According to HISS, a Si-centred dangling bond with mixed Si₂Ge back-bonding near SiO2 on Si-strained Si0.75Ge0.25(110) (at a depth of 0.9 Å in the Si0.75Ge0.25 from interface 2) (remark: one site in one model; one charge is only metastable; the same calculation in HSE06 failed its lab check on Si and SiC) has a defect transition level (0/-1) above E_V of Si0.75Ge0.25 of 1.21 eV.
At the TASK level, a Si dangling bond (backed by one Ge, one O and one Si) with added S near the interface of HfO2/SiO2 on Si0.75Ge0.25(001) strained to Si (0.6 Å into the Si0.75Ge0.25 from interface 1, the upper (001) face of Si0.75Ge0.25 against SiO2) (remark: one site in one model; a metastable level in HSE06; a lower structure may be missing; the passivant also bonds to other atoms; the defect moves or rebonds away from this site; the same calculation in HSE06 missed its lab check) shows a defect transition level (+1/0) above E_V of Si0.75Ge0.25 of 0.12 eV.
According to TASK, a Si vacancy near the interface of pseudomorphic Si0.75Ge0.25 on Si(001) (2.0 Å into the Si from interface 1, at a site bonded to 4 Si) (remark: one site in one model; a nearby site is lower; a lower state of another sort isn't counted; the same calculation in HSE06 missed its lab check) has a defect transition level (0/-1) above E_V of Si0.75Ge0.25 of 0.35 eV and a defect transition level (-1/-2) above E_V of Si0.75Ge0.25 of 0.40 eV.